hexagonal lithium zinc arsenide (P63mc, hexagonal) by PBEsol → elastic Debye temperature θ_D 357.5 K
GdAgOS (P4/nmm) by HSE06 → elastic Debye temperature θ_D 281.3 K
Na2Nb2Se3Te (P3m1) by PBEsol → elastic Debye temperature θ_D 309.2 K
hexagonal PbRbP (P63mc, hexagonal) by PBEsol → elastic Debye temperature θ_D 168.3 K
orthorhombic Co4Ru5Nb3 (Pmmm, orthorhombic) by PBEsol → elastic Debye temperature θ_D 500.2 K
monoclinic PtHf2Si2 (C2/m, monoclinic), on the lattice of Hf2NiSi2 by PBEsol → elastic Debye temperature θ_D 323.0 K
orthorhombic In2NiIr2Ti3Mg (Amm2, orthorhombic) by r2SCAN → elastic Debye temperature θ_D 333.4 K
tetragonal B2PSb (I-42d, tetragonal) by r2SCAN → elastic Debye temperature θ_D 674.9 K
tetragonal vanadium digermanide (I4/mmm, tetragonal) by PBEsol → elastic Debye temperature θ_D 524.3 K